Computed values

With GGA-PBE, we obtain for NiAs-type palladium antimonide ((10-10) plane strained biaxially by +4.5%, remaining dimensions unchanged) a lowest optical phonon at the zone centre (negative if imaginary) of 55.59 cm⁻¹.

With r²SCAN, we obtain for lanthanum scandate (LaScO₃) (R-3c) (lattice parameters set to LaLuO₃ values) a mean electron mass of 1.32 electron masses.

With PET-OMat-S (machine-learned potential), we obtain for zinc blende gallium(III) phosphide (F-43m) (-3% equibiaxial strain in (001)) an energy relative to the unstrained cell of 16.37 meV/atom and a mean in-plane stress, positive in tension of -4.341 GPa.

Calculations on Ga3Al3Sb3Bi2As (Cm) (at 6 GPa) with GGA-PBE yield a volume of 26.9 Å³ per atom.

Calculations on cubic tungsten(VI) oxide (-3% equibiaxial strain in (110)) with LDA yield an energy relative to the unstrained cell of 38.11 meV/atom and a mean in-plane stress, positive in tension of -15.96 GPa.

With GFN1-xTB (tight binding), we obtain for InGaAlP3 (Cm) (-1.6% biaxial strain in the (100) plane) a volume of 22.6 Å³ per atom.

With mBJ, we obtain for ordered MgHf₀.₅Zr₀.₅O₃ (P4/mmm) (remark: doubtful) a hole mass (harmonic mean over directions) of 1.820 m_e.

Calculations on TaRu₂Al (P4/mmm) with LDA yield a volume of 14.2 Å³ per atom.

With WC, we obtain for NiAs-type chromium antimonide (P6₃/mmc) (+3.6% equibiaxial strain in (10-10)) a net moment of 1.44 μB per atom.

Calculations on VMn7C2 (P4/mmm) with r²SCAN (remark: doubtful: it includes the strain energy of another functional's geometry) yield an energy of formation of 0.20 eV per atom.

With GGA-PBEsol, we obtain for InGa₂Al₃P₆ (Cm) (+0.8% uniaxial deformation along [001]) a lattice constant a of 12.95 Å, a lattice constant b of 3.895 Å, a lattice constant c of 11.15 Å, a density of 3.410 g/cm³, a mean distance to the nearest neighbour of 2.372 Å and a shortest distance from P to its first shell of neighbours of 2.343 Å.

With PET-OMAD-S (machine-learned potential), we obtain for Ag₂CoAl (P4/mmm) a lowest optical phonon at the zone centre (negative if imaginary) of 99.04 cm⁻¹.

Calculations on In₄Ga₃N₃Sb₄ (Cm) (at 1.5 GPa) with GGA-PBEsol yield a density of states within about 0.4 eV of the Fermi level of 0.168 states/eV per atom.

Calculations on HfZrNbN₃ (P3m1) ((0001) plane strained biaxially by +2.4%, remaining dimensions unchanged) with GGA-PBEsol yield a density of states within about 0.2 eV of the Fermi level of 0.367 states/eV per atom, an energy relative to the unstrained cell of 24.85 meV/atom and a mean in-plane stress, positive in tension of 14.29 GPa.

Calculations on Ru₂Cu (Fm-3m) with GGA-PBEsol (remark: doubtful: the cell is unstable against strain in DFT) yield an elastic constant C11 of 201.8 GPa, an elastic constant C12 of 229.5 GPa and an elastic constant C44 of -202.2 GPa.

Calculations on ordered NaTa₀.₅Nb₀.₅O₃ (P4/mmm) with GGA-PBE yield a mean electron mass of 0.40 electron masses.

With HSE, we obtain for In4As3Sb (Amm2) (-1.5% biaxial strain in the (001) plane) (remark: doubtful: the step to a band edge, which was taken from another method's bands, may not hold here) a theoretical band gap of 0.00 eV.

Calculations on LaAu₃SiAl (P2/m) (-3% uniaxial deformation along [100]) with GGA-PBE yield a volume of 19.9 Å³ per atom.

With rSCAN, we obtain for ordered PbZr₀.₅Ti₀.₅O₃ (P4/mmm) (relaxed from Cmmm) an energy relative to the P4/mmm structure of 0.00 meV/atom.

With GFN1-xTB (tight binding), we obtain for moissanite-6H (silicon carbide) (relaxed from P63mc polymorph 2) an energy relative to the P3m1 structure of -2.83 meV/atom.

Calculations on 2H-germanium (-1.5% uniaxial deformation along [11-20]) with GFN1-xTB (tight binding) yield an energy relative to the unstrained cell of 1.646 meV/atom and a uniaxial stress, positive in tension of -1.478 GPa.

With PBE+D3(BJ), we obtain for ZrPtS4 (P3m1) (remark: without LO-TO splitting) a top optical phonon of 343 cm⁻¹.

With LDA, we obtain for Si₃C₂ (R3m) ((0001) plane strained biaxially by -4.5%, remaining dimensions unchanged) a theoretical band gap of 0.00 eV.

With GGA-PBEsol, we obtain for an atomically thin sheet of BiInTe₃ (remark: without LO-TO splitting) a top optical phonon of 160 cm⁻¹.